With PET-MAD-S 1.6 (machine-learned potential), we obtain for PbGe3Si14C2 (Pm, #6) a G_Hill of 50.65 GPa, a VRH-averaged elastic modulus E of 126.8 GPa, a highest Γ-point phonon frequency of the simulation cell of 754.5 cm-1, a mixing energy relative to Ge2Si7C and Pb2Si7C in the R3m structure of 43.80 meV atom⁻¹, a ν_VRH of 0.252 and a longitudinal sound speed in the polycrystalline material of 6.525 km/s.

With GGA-PBEsol, we obtain for AgSbF4 (P4/mmm, #123) a G_Hill of 24.03 GPa, a VRH-averaged elastic modulus E of 65.73 GPa, an elastic constant C11 of 136.2 GPa, an elastic constant C12 of 73.59 GPa, an elastic constant C13 of 56.11 GPa and an elastic constant C33 of 110.7 GPa.

Calculations on Ba2Sn2S5O (I4/mmm, #139) with SevenNet-l3i5 (machine-learned potential) yield a G_Hill of 30.67 GPa, a VRH-averaged elastic modulus E of 78.95 GPa, a highest Γ-point phonon frequency of the simulation cell of 554.8 cm-1, a ν_VRH of 0.287, a longitudinal sound speed in the polycrystalline material of 4.686 km/s and a transverse acoustic velocity v_T in polycrystalline form of 2.561 km/s.

With PET-OMat-S (machine-learned potential), we obtain for Rh2Au3Zn4 (P-3m1, #164) a G_Hill of 41.18 GPa, a VRH-averaged elastic modulus E of 112.3 GPa, an elastic constant C11 of 222.3 GPa, an elastic constant C12 of 116.5 GPa, an elastic constant C13 of 95.35 GPa and an elastic constant C33 of 185.6 GPa.

With MACE-MPA-0 (machine-learned potential), we obtain for Nb2V3W3 (Cmmm, #65) a G_Hill of 73.28 GPa, a VRH-averaged elastic modulus E of 199.8 GPa, a highest Γ-point phonon frequency of the simulation cell of 271.6 cm-1, a mixing energy relative to V5W3 and Nb5W3 in the Cmmm structure of 31.34 meV atom⁻¹, a ν_VRH of 0.363 and a longitudinal sound speed in the polycrystalline material of 5.395 km/s.

With MACE-MPA-0 (machine-learned potential), we obtain for Y3Pt2AuZn3 (P-62m, #189) a G_Hill of 32.69 GPa, a VRH-averaged elastic modulus E of 87.18 GPa, an elastic constant C11 of 123.3 GPa, an elastic constant C12 of 61.70 GPa, an elastic constant C13 of 74.51 GPa and an elastic constant C33 of 116.5 GPa.

Calculations on MgHg3O2S2 (C2, #5) with GGA-PBEsol yield a G_Hill of 12.36 GPa, a VRH-averaged elastic modulus E of 35.09 GPa, a highest Γ-point phonon frequency of the simulation cell of 539.9 cm-1, a mixing energy relative to Hg2OS and Mg2OS in the I-42d structure of -5.603 meV atom⁻¹, a ν_VRH of 0.419 and a longitudinal sound speed in the polycrystalline material of 3.434 km/s.

Calculations on YVGe (P4/nmm) with MACE-MPA-0 (machine-learned potential) yield a G_Hill of 17.91 GPa, a VRH-averaged elastic modulus E of 49.56 GPa, an elastic constant C11 of 109.2 GPa, an elastic constant C12 of 76.49 GPa, an elastic constant C13 of 45.61 GPa and an elastic constant C33 of 94.84 GPa.

With PET-MAD-S 1.6 (machine-learned potential), we obtain for RbK2Cl3 (Immm, #71) a G_Hill of 10.85 GPa, a VRH-averaged elastic modulus E of 26.98 GPa and a ν_VRH of 0.244.

Calculations on KSrBi (P4/nmm, #129) with PET-OMAD-S (machine-learned potential) yield a G_Hill of 5.81 GPa, a VRH-averaged elastic modulus E of 15.29 GPa, an elastic constant C11 of 25.61 GPa, an elastic constant C12 of 2.31 GPa, an elastic constant C13 of 11.63 GPa and an elastic constant C33 of 24.74 GPa.

Calculations on SnGe3S2TeSe (Cm, #8) with PET-OMat-S (machine-learned potential) yield a G_Hill of 17.45 GPa, a VRH-averaged elastic modulus E of 44.32 GPa, a highest Γ-point phonon frequency of the simulation cell of 254.2 cm-1, a mixing energy relative to SnGe3S2Se2 and SnGe3S2Te2 in the R3m structure of 2.953 meV atom⁻¹, a ν_VRH of 0.270 and a longitudinal sound speed in the polycrystalline material of 3.309 km/s.

Calculations on Mg4SiGeO8 (P3m1, #156) with HSE06 yield a G_Hill of 65.57 GPa, a VRH-averaged elastic modulus E of 166.3 GPa, a mixing energy relative to Mg2SiO4 and Mg2GeO4 in the P-3m1 structure of 0.996 meV atom⁻¹, a ν_VRH of 0.268, a longitudinal sound speed in the polycrystalline material of 7.581 km/s and a transverse acoustic velocity v_T in polycrystalline form of 4.266 km/s.